Calculated properties

Within r2SCAN molecular dynamics, the recoil ejection of HfBr from the surface of clean amorphous HfO2 after replacing O with 2 Br at 2.5 nm⁻² (kick along the outward normal to the group HfBr as a whole with ligands that it shared with its neighbours, which has 3 Hf-O, 3 Hf-Br and 1 Br-Hf bonds to the surface and whose Hf lies 1.62 Å below the highest atom, 1.19 nm² cell at 0 K, one trajectory after a recoil of 20.29 eV) (remark: a learned potential made the glass) is found to have a gain in potential energy (at 132.77 fs) of 10.01 eV, a gain in potential energy (at 168.73 fs) of 11.95 eV, a gain in potential energy (at 207.73 fs) of 12.37 eV and a gain in potential energy (at 249.72 fs) of 14.06 eV.

Within r2SCAN ΔSCF on r2SCAN+rVV10 geometries, a C atom (in C5H9O2; bonded to H and 2 C) of reacted acetylacetone (enol) (turned into C5H9O2 (with H from the slab, on Si)) on α-cristobalite SiO2(101) surface carrying 4.9 Si-H per nm² (coverage 0.61 per nm²) (remark: not checked against measurements; other products may be lower) is found to have a core-level C 1s binding-energy shift (relative to C bonded to H and 2 C in gaseous Hacac) of -0.97 eV, an initial-state part of the C 1s shift (relative to C bonded to H and 2 C in gaseous Hacac) of -0.25 eV and a final-state (screening) part of the C 1s shift (relative to C bonded to H and 2 C in gaseous Hacac) of -0.72 eV.

An O atom (neighbours Zn at 1.98 Å (which has 4 O), Zn at 1.99 Å (4 O), Zn at 2.02 Å (4 O), In at 2.07 Å (5 O)) in reduced-density amorphous InGaZnO4 (ρ = 4.75 g cm⁻³) (defect-free, quenched sample 5, 1 eV broadening, energy scale calibrated to ZnO's measured peak) was studied in r2SCAN with a full core hole (remark: such values missed their lab check; a learned potential made the glass), where its onset of the O K-edge absorption (where the cross-section reaches 0.25 Mb) equals 532.14 eV, its centroid of the O K-edge absorption (over 528 to 548 eV) equals 538.52 eV, its peak energy of the O K-edge absorption (1st of 2 peaks) equals 534.2 eV and its peak energy of the O K-edge absorption (2nd of 2 peaks) equals 541.7 eV.

The reaction Zn(NMe3)* + 2 F* → Zn vacancy + ZnF2(NMe3)(g) at a top Zn atom (originally bonded to 5 F) on (110)-oriented ZnF2 surface (1.65 nm² cell) was studied in r2SCAN+rVV10 (remark: not checked against measurements), where its desorption energy of the etch product equals 4.63 eV.

Within HSE06 on r2SCAN geometries, crystalline BP (F-43m) containing 6.25 O_P impurities per hundred P sites (2.7×10²¹ cm⁻³) (periodic array of neutral dopants, at the undoped r2SCAN lattice, site symmetry 3m, no spin-orbit coupling) (remark: not checked against measurements; one dopant per cell can't show mixed charge states) is found to have a number of free carriers per dopant in the host's bands of 0.00.

Within HSE06-D3(BJ)//r2SCAN+rVV10 with a CCSD(T) cluster correction, the reaction B(C2H5)2* → BH(C2H5)* + C2H4(g) (β-hydride elimination; the group's β H atom goes to the B atom that bore the alkyl) at the two atoms of one dimer (Si-B(C2H5)2 and Si-H) on Si(001) 2x1 (rest of the surface covered with H) (2.36 nm² cell) (remark: not checked against measurements; a lower path may exist; no saddle was found) is found to have an activation barrier of 1.59 eV.

Within GGA-PBEsol, adsorbed atomic N on the (100) surface of TiN in Fm-3m (unreconstructed, with the step along [010], on the vicinal (501) surface with terraces 10.5 Å wide, one N per 8.4 Å of step, with N in the terrace's middle, bonded to 1 N of the terrace and 1 Ti of the terrace) (remark: not checked against measurements) is found to have an energy relative to its best terrace site of 0.12 eV.

Within LAK on r2SCAN geometries, an H atom (neighbours Ga at 1.68 Å (which has 4 O), Ga at 1.89 Å (4 O); nearest O at 2.56 and 2.60 Å) at an O vacancy holding one H (charge 0; as H on metal; the missing O was bonded to 2 In and 1 Ga; nearest metals Ga at 1.6 Å, In at 1.7 Å, Ga at 3.3 Å, In at 3.4 Å and Zn at 3.5 Å) in amorphous In-Ga-Zn oxide (In:Ga:Zn = 2:1:2) (remark: a learned potential made the glass; it may ionize in a larger cell; this form is never the stable one in HSE06) is found to have a net s spin on the atom (in its PAW sphere) of 0.023 electrons.

Within DD-PBE0 on r2SCAN geometries, a single interstitial Rh atom in a-Hf2Si2O5N2 (charge 0, mean over cells' lowest sites) (remark: not checked against measurements; a learned potential made the glass) is found to have a solution energy (against a free Rh atom) of -2.56 eV.

the F-43m CdTe host with antimony incorporated at 3.12% of the tellurium lattice positions (4.5×10²⁰ cm⁻³) (periodic array of neutral dopants, at the undoped r2SCAN+rVV10 lattice, no spin-orbit coupling) was studied in HSE06 on r2SCAN geometries (remark: not checked against measurements), where its Fermi level below the valence band edge (undoped host with as many holes in jellium) equals 0.133 eV.

Within harmonic transition-state theory on rev-vdW-DF2, the reaction Rh(C2H4)2(acac)* → Rh(CH3C(O)CHC(CH2)O)(C2H4)2* + H* on Rh(211) precovered with 5.6 Al per nm² (1.78 nm² cell, acac: acetylacetonate) (remark: this method missed its lab check on clean surfaces' barriers; may be too fast, as any rise to the separated fragments isn't counted) is found to have a log10 of the reaction probability per collision from the gas (300 °C) of 0.0.

Within HSE, the (Li_Ga–Cl_O) defect complex in β-gallium oxide in C2/m, #12 (charge +1, spin 1, on the Ga site with 4 O at a mean 1.84 Å and the O site with 3 Ga at a mean 1.91 Å, about Cs symmetry, nucleus: Ga with 4 O at 1.81 to 1.86 Å, 3.26 Å from the atom with the most spin) (remark: the isotropic part lacks core polarization) is found to have a principal ⁶⁹Ga hyperfine value (smallest in size) of -21.5 MHz, a principal ⁶⁹Ga hyperfine value (middle in size) of -22.7 MHz and a principal ⁶⁹Ga hyperfine value (largest in size) of -22.9 MHz.

Within BEEF-vdW on rev-vdW-DF2 geometries, an ordered monolayer of C6H6O (R-OH → RO* + ½ H2, R = phenyl) on clean Pt(111) (remark: not checked against measurements; a small difference, which magnifies errors) is found to have a reaction energy per added molecule (on going from 3.75 to 4.28 per nm², negative if favourable) of 1.5 eV and a reaction energy per added molecule (on going from 4.28 to 5.00 per nm², negative if favourable) of 1.4 eV.

the reaction CNC(CH3)NC* → CNC(CH2)NC* + H* on Ni(111) was studied in harmonic transition-state theory on optB88-vdW//rev-vdW-DF2 (remark: the same calculation in rev-vdW-DF2 missed its lab check on barriers), where its log10 of the forward rate constant in s⁻¹ (200 °C) equals -4.2, its log10 of the forward rate constant in s⁻¹ (300 °C) equals -1.3, its log10 of the forward rate constant in s⁻¹ (400 °C) equals 0.8 and its log10 of the backward rate constant in s⁻¹ (300 °C, per site at unit coverages) equals 3.7.

Within r2SCAN+rVV10, the band of the antisymmetric Ga-N stretch of N bonded to three Ga and Hf (mixed with the symmetric Hf-N stretch of N bonded to three Ga and Hf; the highest in wavenumber of 3 such; one mode per cell) at the reacting site after the step Hf(NMe2)4 → Hf(NMe2)3* + NMe2* on adsorbate-free GaN(10-10) (1.0 nm² cell) (remark: the product may have lower forms) is found to have a mean length of the stretching bonds of 1.938 Å, a Cartesian force constant between the bond's two atoms (along the bond) of 8.2 eV/Å² and a share of the named motion in the band of 58 %.

Within r2SCAN ΔSCF, an O atom (neighbours Zn at 2.01 Å (which has 3 O), In at 2.12 Å (5 O), In at 2.15 Å (6 O), In at 2.30 Å (6 O); 2.71 Å from the defect) at an O vacancy (charge 0; the missing O was bonded to 2 In, 1 Ga and 1 Zn; nearest metals Zn at 1.6 Å, Ga at 1.7 Å, In at 2.4 Å, In at 2.6 Å and In at 3.5 Å) in amorphous In-Ga-Zn oxide (In:Ga:Zn = 2:3:1) (remark: not checked against measurements; a learned potential made the glass) is found to have a core-level O 1s binding-energy shift (relative to its element's mean in the defect-free film) of 0.06 eV.

Within r2SCAN+rVV10, one triplet O2 molecule in amorphous CaMgSi2O6 (at one cell's bottleneck, in a ring of 2 Ca, 1 Mg, 3 Si and 6 O atoms, centred 1.74 Å from the nearest atom of the undisturbed glass, closest contact O to O 2.30 Å, at the transition state) (remark: a learned potential made the glass; bonds of the glass change; the search can miss sites where the gas takes an electron or reacts; a lower path may be missing) is found to have a Bader charge of the molecule of -0.24 e, a share of the free molecule's spin that stays on it of 0.88, a bond length in the molecule of 1.244 Å, a largest displacement of an atom of the glass of 1.33 Å and a strain energy of the glass of 2.02 eV.

F on O's site next to Nb on Zr's site in monoclinic ZrO2 in P21/c (in its lowest form at each charge) was studied in DD-r2SCAN (remark: the pair may not be bound; not checked against measurements), where its relaxation volume (charge +2, Fermi level at the valence band top) equals -4.9 Å³, its relaxation volume (charge +2, Fermi level at the conduction band bottom) equals -4.3 Å³, its slope of the formation energy with tensile biaxial strain in the (001) plane (charge +2, Fermi level at the valence band top) equals 131 meV/% and its slope of the formation energy with tensile strain under uniaxial stress along [100] (charge +2, Fermi level at the valence band top) equals 103 meV/%.

the reaction of gaseous SiH2(CH3)(N(CH3)2) with BH3 to give SiH3N(CH3)2 and BH2CH3 was studied in transition-state theory with Eckart tunneling on PW6B95-D3(BJ)//ωB97X-D3(BJ) (remark: not checked against measurements), where its log10 of the rate constant in cm³ molecule⁻¹ s⁻¹ (100 °C, high-pressure limit) equals -17.2, its log10 of the rate constant in cm³ molecule⁻¹ s⁻¹ (200 °C, high-pressure limit) equals -16.6, its log10 of the rate constant in cm³ molecule⁻¹ s⁻¹ (300 °C, high-pressure limit) equals -16.2 and its log10 of the rate constant in cm³ molecule⁻¹ s⁻¹ (400 °C, high-pressure limit) equals -15.8.

P on Si's site next to a vacancy of N in β-Si3N4 in P63/m (on the N site with 3 Si neighbours at a mean 1.74 Å, net spin 0 μB at charge 0 and 1 μB at charge -1) was studied in DD-r2SCAN + one-dimensional multiphonon theory with HSE06 coupling (remark: one charge is never the lowest (negative U); from an extrapolated curve; depends on where the coupling is taken; such values missed their lab check badly, and real capture can be far faster), where its direct multiphonon capture cross-section at 300 K (electron capture at charge 0) equals 2.6e-18 cm².

An N atom (bonded to 3 Si at 1.72 to 1.76 Å; 2.7 Å from the defect's centre; 0.3 Å into the amorphous SiO2 from the interface) at a regular Si-Si bond with added NH (charge 0; 0.8 Å into the Si from the interface) in a stack of crystalline Si(001) with a nitrided SiO2 overlayer was studied in HSE06 ΔSCF (remark: atoms' shifts narrowly missed their lab check; one small model of the interface), where its core-level N 1s binding-energy shift (relative to the same atom without the defect) equals -0.11 eV.

an O vacancy with added H near the interface of amorphous SiO2 on amorphous InGaZnO4 (1.5 Å into the amorphous SiO2 from interface 2) was studied in HISS (remark: one site in one model; shallow levels aren't counted; the passivant doesn't stay bonded at the defect; includes a wider rearrangement of the stack), where its stable charge across the gap of amorphous InGaZnO4 equals 3 e.

Within HSE, Y,F-codoped polar orthorhombic Hf0.5Zr0.5O2 (Pca2₁) with Y on 3.12% of cation sites and F on 1.56% of anion sites (stress-free, one quasi-random Zr16Hf15YO63F cell, single domain, axis 1 the long one and 3 along the polarization as counted from fluorite) (remark: not checked against measurements) is found to have an elastic constant C44 of 93 GPa, an elastic constant C55 of 85 GPa and an elastic constant C66 of 125 GPa.

Rh on Al's site in InAlP2 in P-4m2 was studied in r²SCAN (remark: the spin is unsure), where its unpaired electrons (charge +2) equals 0.0.

The (V_O–C_Al) defect complex in alpha-alumina (net spin 0 μB at charge +1 and 1 μB at charge 0, in a metastable form at charge 0) was studied in HSE (remark: one charge is never the lowest (negative U)), where its mass-weighted displacement ΔQ between the charge states (+1/0) equals 1.45 amu^½ Å and its largest displacement of an atom between the charge states (+1/0) equals 0.15 Å.

Within LAK on r2SCAN geometries, a Zn atom (neighbours O at 1.95, 1.98, 1.98 and 1.98 Å; nearest metal Zn at 2.96 Å; 3.92 Å from the defect) at an O vacancy (charge +1; the missing O was bonded to 2 Ga and 1 Zn; nearest metals Ga at 1.7 Å, Ga at 1.8 Å, Zn at 2.1 Å, Zn at 3.1 Å and Ga at 3.3 Å) in a-Ga-Zn-O (cation ratio Ga:Zn = 2:1) (remark: a learned potential made the glass; this form is never the stable one in HSE06) is found to have a net s spin on the atom (in its PAW sphere) of 0.004 electrons, a net p spin on the atom (in its PAW sphere) of 0.004 electrons and a net d spin on the atom (in its PAW sphere) of 0.002 electrons.

Within TASK, the Ga vacancy-2H complex in the near-interface region of Al2O3 on GaN(0001) (0.8 Å into the GaN from interface 1, the Ga face, (0001), of GaN against Al2O3) (remark: one site in one model; a metastable level in HSE06; includes a wider rearrangement of the stack; a broken-symmetry spin state; the same calculation in HSE06 missed its lab check) is found to have a transition level above valence band of GaN (+2/+1) of 0.64 eV.

the aqueous cleavage of the Zr-O bond of Zr(OH)3-OZr(OH)3 (a cluster model of ZrO2) by water (helped by NH3) (3 further explicit waters, etchant at 1 mol/L, hydrolysis) was studied in ωB97M-V/SMD//B3LYP-D4 (remark: this method missed its lab check; includes the metal's uptake of water; the metal may hold too few waters; forms with a further bridge, which can be much lower, were left out), where its electronic energy of the reactant complex relative to the separated reactants equals -175.2 kJ/mol, its electronic energy of the transition state relative to the separated reactants (Zr-O breaks) equals -126.2 kJ/mol and its electronic energy of the product complex relative to the separated reactants equals -127.9 kJ/mol.

Zn diffusion along the (11-22)[1-100] symmetric tilt grain boundary in hcp Ru was studied in RPBE (remark: the same calculation in r2SCAN missed its lab check), where its activation energy including any defect formation (along [1-100]) equals 3.72 eV, its activation energy including any defect formation (along [11-2-3]) equals 3.29 eV, its activation energy in the easiest direction minus the bulk's equals -1.11 eV and its activation energy in the easiest direction minus the bulk's, plus the segregation energy equals -1.46 eV.

The (Ti_Hf–Ga_Hf) defect complex in ordered Hf0.5Zr0.5O2 in Pc, #7 (polar orthorhombic phase, Hf and Zr in alternate (001) planes, charge 0, spin 1/2, about C1 symmetry, nucleus: Zr with 7 O at 2.03 to 2.25 Å, 2.18 Å from the atom with the most spin) was studied in PBEsol on HSE06 geometries (remark: hardly checked against measurements for such a metal; a lower, rearranged state exists; the isotropic part is numerically unsure by about 3 MHz; the isotropic part lacks core polarization), where its isotropic ⁹¹Zr hyperfine coupling a equals 4.17 MHz.

Within GGA-PBEsol, the band of the rock of CH3 bonded to C (mixed with the twist of CH2 bonded to C and three Mo; the lower in wavenumber of 2 such; one mode per cell) at the reacting site before the step Et* + H* → C2H6 (earlier: C2H6 dissociates at a bond to H) on clean Mo(110) (1.1 nm² cell) (remark: not checked against measurements) is found to have an infrared intensity (per cell, field normal to the surface) of 0.0 km/mol.

a single Rh adatom on monolayer MoSe2 was studied in r2SCAN+rVV10 (remark: this method missed its lab check on barriers), where its hopping diffusion barrier in the easiest direction equals 0.849 eV.